DFT results

Zn3Al2S5Se in No. 146 by HSE06 -> calculated band gap Eg 3.41 eV
Hg5BeS3Se3 in No. 156 by HSE06 -> calculated band gap Eg 0.23 eV
Mg3CdSn2O6 in No. 99 by HSEsol -> calculated band gap Eg 0.90 eV
MgTa2S4 in Imm2, at 12 GPa by rVV10 (remark: doubtful: the gap is so narrow that the bands may be crossed or inverted) -> calculated band gap Eg 0.13 eV
MgTe in No. 164 by HSE06+D3 -> calculated band gap Eg 2.82 eV; vs experiment: MgTe (phase not stated): band gap = 3.6 eV
Ti2Ir2CoCuAl2 in No. 115, spins up-up-down by PBEsol -> calculated band gap Eg 0.00 eV
NaAgGa2Te4 in No. 121 by HSE12s -> calculated band gap Eg 0.92 eV
Au2ZnSiS2Te2 in No. 5 by r2SCAN -> calculated band gap Eg 1.55 eV
BaSr3Au4Pb4 in No. 12, on the lattice of BaSr3Au4Sn4 by PBEsol -> calculated band gap Eg 0.00 eV
chalcopyrite ZnGeAs2, +2.4% uniaxial strain along [100] by HSE06 -> calculated band gap Eg 0.91 eV; vs experiment: unstrained ZnGeAs2 (chalcopyrite, I-42d): band gap = 1.15 eV (300 K)
Th4N2Bi2SO in No. 21 by PBEsol (remark: doubtful: the gap is so narrow that the bands may be crossed or inverted) -> calculated band gap Eg 0.13 eV
CrAs2 in No. 205 by HSE06 -> calculated band gap Eg 0.00 eV